First-principles data

SiC (F-43m), in shear on (111) along [1-10], other stresses relaxed; DFT-PBEsol (remark: not checked against measurements); engineering shear strain at the peak stress: 35 %
gas-phase reaction Al(C2H5)2Cp → Al(C2H5)Cp + C2H5; a collision-limit estimate on PBE0-D3(BJ) with Lindemann falloff (remark: not checked against measurements); log10 of an upper bound on the rate constant in s⁻¹ (300 °C, in 100 Pa of N2): -5.8
reaction Co(CO)(NO)⁺(g) → Co(NO)(g) + CO⁺(g); ωB97M-V//ωB97X-D3(BJ) (remark: not checked against measurements; spin-contaminated; a ground state's spin is unsure; lacks the spin-orbit correction); dissociation energy at 0 K: 8.65 eV
amorphous In-Ga-Zn oxide (In:Ga:Zn = 2:1:1), O atom (neighbours Zn at 1.92 Å (which has 4 O), Zn at 2.08 Å (4 O), In at 2.14 Å (5 O), In at 2.15 Å (5 O); 3.33 Å from the defect) at an O vacancy (charge +2; the missing O was bonded to 3 In and 1 Zn; nearest metals Zn at 2.1 Å, In at 2.2 Å, In at 2.8 Å, In at 2.9 Å and Ga at 3.1 Å), 1 eV broadening, energy scale calibrated to ZnO's measured peak; r²SCAN with a full core hole (remark: such values missed their lab check; a learned potential made the glass; includes a lasting rearrangement of the glass); onset of the O K-edge absorption (where the cross-section reaches 0.25 Mb): 531.59 eV; centroid of the O K-edge absorption (over 528 to 548 eV): 538.65 eV; peak energy of the O K-edge absorption (1st of 4 peaks): 534.5 eV; peak energy of the O K-edge absorption (2nd of 4 peaks): 539.1 eV; peak energy of the O K-edge absorption (3rd of 4 peaks): 541.5 eV; peak energy of the O K-edge absorption (4th of 4 peaks): 544.9 eV
clean (0001) surface of cobalt, reaction Hf(NMe2)4 → C8H23HfN4* + H* (by C-H scission; Hf(NMe2)4 = tetrakis(dimethylamido)hafnium) at a full inhibitor layer of acetylacetone (enol) (bound by Hacac → C5H7O2* + ½ H2; 2.7 per nm²), 10 Pa gas pressure, 1.47 nm² cell; transition-state theory on rev-vdW-DF2//r²SCAN+rVV10 (remark: not checked against measurements; from a constrained structure, not a true saddle; the inhibitors move aside, over an unknown barrier; with estimated vibrations); Arrhenius activation energy of the reaction from the adsorbed state (250 °C): 1.70 eV; log10 of the rate constant of the reaction from the adsorbed state in s⁻¹ (250 °C): -6.4; log10 of the reaction probability per collision (250 °C): -20.7
gaseous Zn(OH)2; PBE0-D3(BJ); dipole moment: 1.75 D; HOMO energy: -8.49 eV; calculated HOMO-LUMO gap: 7.27 eV; zero-point energy: 67.9 kJ/mol; standard entropy at 298 K: 291 J/(mol K); harmonic wavenumber of the strongest infrared band: 770 cm-1
amorphous InGaZnO4 of low density (5.53 g/cm³), In atom (neighbours O at 2.05, 2.11, 2.16, 2.18, 2.24 and 2.36 Å; nearest metal Zn at 2.98 Å; 4.3 Å from the defect) at interstitial H (charge 0; as H on metal; nearest metals Zn at 1.8 Å, Zn at 1.8 Å, Zn at 3.4 Å, Zn at 3.4 Å and Ga at 3.5 Å); LAK on r²SCAN geometries (remark: a learned potential made the glass; this form is never the stable one in HSE06); net s spin on the atom (in its PAW sphere): -0.001 electrons; net p spin on the atom (in its PAW sphere): 0.000 electrons; net d spin on the atom (in its PAW sphere): 0.001 electrons
C-type Dy2O3, Sb incorporated on the Dy sublattice (SbDy), site 8a, first shell 6 × O at 2.28 Å on average, μi = μi(elemental); rev-vdW-DF2 with HSE06 band edges (remark: the guest's 4f shell is frozen; not checked against measurements); formation energy with Fermi level in mid gap: 5.92 eV; most stable charge with Fermi level in mid gap: 2 e
the gas-phase ion-pair formation e⁻ + AlH2(OMe) → AlH(OMe)⁺ + H⁻ + e⁻; CCSD(T)//ωB97X-D3(BJ) (remark: not checked against measurements); thermochemical threshold energy at 0 K: 9.68 eV
solution-phase equilibrium C3H2O4²⁻ + [Pd(H2O)4]²⁺ ⇌ [Pd(C3H2O4)(H2O)2]⁰ + 2 H2O (solvent: water), ligand, in any protonation state: malonate; r²SCAN-D4/SMD//B3LYP-D4 with no outer waters (remark: the same calculation in ωB97M-V/SMD missed its lab check; the method's mean absolute error on like measurements is 8.8 log units); log10 of the binding constant at 25 °C: 28.5
the aqueous cleavage of the B-O bond of B(OH)2-OSi(OH)3 (a cluster model of borosilicate glass) by water (helped by H3PO4), 3 further explicit waters, etchant at 1 mol/L, associative path; PBE0-D3(BJ)/SMD//B3LYP-D4 (remark: this method missed its lab check); Gibbs energy of the reactant complex relative to the separated reactants (25 °C): 12.3 kJ/mol; Gibbs energy of the first transition state relative to the separated reactants (B-O forms, 25 °C): 41.9 kJ/mol; Gibbs energy of the first intermediate relative to the separated reactants (adduct, 25 °C): 35.7 kJ/mol; Gibbs energy of the second intermediate relative to the separated reactants (adduct, 25 °C): 48.7 kJ/mol; Gibbs energy of the product complex relative to the separated reactants (25 °C): 21.1 kJ/mol
aqueous-phase rupture of the Si–O linkage by H2O, facilitated by H3PO4, in gallium silicate modeled as the cluster Si(OH)3-OGa(OH)2(H2O), with 3 extra explicit water molecules and 1 M etchant, via an associative route; LC-ωPBE-D3(BJ)/SMD//B3LYP-D4 (remark: this method missed its lab check; includes the metal's uptake of water; the metal may hold too few waters; forms with a further bridge, which can be much lower, were left out); Gibbs energy of the fourth transition state relative to the separated reactants (Si-O breaks, 25 °C): 53.3 kJ/mol; Gibbs energy of the product complex relative to the separated reactants (25 °C): -3.9 kJ/mol